[DFT (PBEsol)] Ta2SeS3, nanosheet (remark: doubtful): mean density of states in a window of roughly ±0.4 eV centred on E_F = 0.597 states/eV per atom
[GFN1-xTB (tight binding)] W2NbS3Se3, neutral W monovacancy (site 2 of 2) in a sheet, 27-atom cell: mean density of states in a window of roughly ±0.4 eV centred on E_F = 0.536 states/eV per atom
[DFT (PBEsol)] C15 V2Zr, Ti replacing Zr, 1 in 8: mean density of states in a window of roughly ±0.4 eV centred on E_F = 1.791 states/eV per atom
[DFT (PBE)] hexagonal AlAg in No. 187: mean density of states in a window of roughly ±0.4 eV centred on E_F = 0.257 states/eV per atom